Calculated properties

r2SCAN+rVV10 gives W substituting for Pt in Pt1 Te1 (space group R-3m, #166) (1 in 14) a D(E) averaged from about 0.4 eV below to about 0.4 eV above E_F of 0.432 states/eV per atom.

r2SCAN gives a neutral Si vacancy (site 3 of 4) in SnGeSi4 (space group P-3m1) (36-atom cell) a D(E) averaged from about 0.4 eV below to about 0.4 eV above E_F of 0.174 states/eV per atom.

r2SCAN gives Au1 Ni4 Ti1 (space group F-43m, #216) a D(E) averaged from about 0.4 eV below to about 0.4 eV above E_F of 0.712 states/eV per atom.

HSE06 predicts that neutral In on the Ni site (next to 8 Ni and 4 V) in In1 Ni6 V1 (space group P4/mmm, #123) (32-atom cell) has a D(E) averaged from about 0.4 eV below to about 0.4 eV above E_F of 0.533 states/eV per atom.

vdW-DF predicts that Ir7 V1 (space group Fm-3m, #225) has a D(E) averaged from about 0.4 eV below to about 0.4 eV above E_F of 0.817 states/eV per atom.

HISS predicts that Ge1 La2 Ni3 Pt1 Si3 (space group P-4m2, #115) has a D(E) averaged from about 0.4 eV below to about 0.4 eV above E_F of 0.391 states/eV per atom and a mixing energy relative to La2Ni3PtGe4 and La2Ni3PtSi4 in the P-4m2 structure of 3.595 meV/atom.

r2SCAN+D3(BJ) predicts that Ga substituting for Ge in Ge3 Ti5 (space group P-31m, #162) (1 in 18) has a D(E) averaged from about 0.4 eV below to about 0.4 eV above E_F of 0.672 states/eV per atom.

MS-PBEl gives a neutral native Cu interstitial in Cu10 Mg1 Sr1 (space group Pmmm, #47) (24-atom cell) a D(E) averaged from about 0.4 eV below to about 0.4 eV above E_F of 0.332 states/eV per atom.

BLYP gives Cu3 Ir1 Mg2 (space group R-3m, #166) a D(E) averaged from about 0.4 eV below to about 0.4 eV above E_F of 0.405 states/eV per atom.

r2SCAN predicts that Pd substituting for Al in Zr3AlC2 MAX phase (1 in 6) has a D(E) averaged from about 0.4 eV below to about 0.4 eV above E_F of 0.312 states/eV per atom.

HSE06 predicts that a neutral C monovacancy (site 1 of 4) in C7 Hf3 Ta4 (space group C2/m, #12) (42-atom cell) has a D(E) averaged from about 0.4 eV below to about 0.4 eV above E_F of 0.186 states/eV per atom.

AM05 predicts that neutral Cu on the La site in Al7 Ca1 Cu2 La2 (space group C2/m, #12) (36-atom cell) has a D(E) averaged from about 0.4 eV below to about 0.4 eV above E_F of 0.423 states/eV per atom.